r2SCAN meta-GGA gives TmNiGe3 (space group Cmmm) a plasma energy of 4.3 eV, a root mean square Fermi speed of 0.72 ×10⁶ m/s, a coupling weighted logarithmic mean phonon energy of 11 meV, a coupling weighted root mean square phonon energy of 14 meV, a lambda times mean square phonon energy of 100 meV² and a phonon energy below which half of lambda lies of 12 meV.

r2SCAN+rVV10 predicts that trigonal Mg3Si2O5(OH)4 (space group P31m) has a mean on site force constant (Mg) of 207 N/m, a mean on site force constant (H) of 289 N/m, a mean on site force constant (Si) of 738 N/m and a mean on site force constant (O) of 383 N/m.

r2SCAN meta-GGA predicts that cubic YCu7O12 (space group Im-3) (remark: without LO-TO splitting) has a highest zone-center phonon of 632 cm⁻¹.

HSE06 with spin–orbit coupling predicts that hole transport in monoclinic HgCd2S3 (space group Cc) has a highest power factor over relaxation time (300 K) of 15 ×10¹⁰ W/(m K² s), a highest power factor over relaxation time (600 K) of 41 ×10¹⁰ W/(m K² s) and a highest power factor over relaxation time (900 K) of 67 ×10¹⁰ W/(m K² s).

HSE06 with spin–orbit coupling gives hole transport in rhombohedral Ca2AsI (space group R-3m) a highest power factor over relaxation time (300 K) of 6.2 ×10¹⁰ W/(m K² s), a highest power factor over relaxation time (600 K) of 23 ×10¹⁰ W/(m K² s) and a highest power factor over relaxation time (900 K) of 42 ×10¹⁰ W/(m K² s).

HSE06 hybrid DFT gives n-type carriers in beta-germanium(IV) selenide a Seebeck coefficient at 600 K (doping 1e+18 per cm³) of -604 μV/K, a Seebeck coefficient at 600 K (doping 1e+19 per cm³) of -406 μV/K, a Seebeck coefficient at 600 K (doping 1e+20 per cm³) of -213 μV/K and a Seebeck coefficient at 600 K (doping 1e+21 per cm³) of -50 μV/K.

r2SCAN with spin–orbit coupling gives electrons in SmPdAs (space group P63mc) (remark: The undoped crystal's own electrons and holes change the coefficient by 10 μV/K or more up to 10²¹ per cm³ at 300 K, up to 10²¹ at 600 K and up to 10²¹ at 900 K, and the second set's often at heavier doping and lower temperature too. Those values hang on the overlap, and on giving electrons and holes the same relaxation time. r2SCAN can close a real gap. In the DFT code and without spin-orbit coupling, HSE06 gives these bands no gap) a highest power factor over relaxation time (300 K) of 7.9 ×10¹⁰ W/(m K² s), a highest power factor over relaxation time (600 K) of 19 ×10¹⁰ W/(m K² s) and a highest power factor over relaxation time (900 K) of 18 ×10¹⁰ W/(m K² s).

r2SCAN meta-GGA predicts that triclinic copper(II) molybdate (space group P-1) has an energy above hull of 28 meV/atom, a cohesive energy of 5.10 eV/atom and a density of 5.14 g/cm³.

r2SCAN+U gives BaCo(PO4)2 (space group R-3) (remark: without LO-TO splitting) a highest zone-center phonon of 1108 cm⁻¹.

r2SCAN meta-GGA predicts that tetragonal Ti5GeSb2 (space group I4/mcm) has a rms displacement at 298 K (Ti, c) of 0.078 Å, a rms displacement at 298 K (Ti, perpendicular to c) of 0.072 Å, a rms displacement at 298 K (Ge, c) of 0.063 Å, a rms displacement at 298 K (Ge, perpendicular to c) of 0.073 Å, a rms displacement at 298 K (Sb, c) of 0.084 Å and a rms displacement at 298 K (Sb, perpendicular to c) of 0.066 Å.

r2SCAN+U gives VAs2O7 (space group P21) (at 600 K) a median free path (heat carriers) of 4.9 nm, a median speed (heat carriers) of 2.4 km/s and a median lifetime (heat carriers) of 2.0 ps.

In the lab, FeCl3 (R-3) shows a density of 2.898 g/cm³ (298 K). r2SCAN+U+rVV10 gives molysite (iron(III) chloride) (space group R-3) an energy above hull of 0.0 meV/atom and a density of 2.92 g/cm³.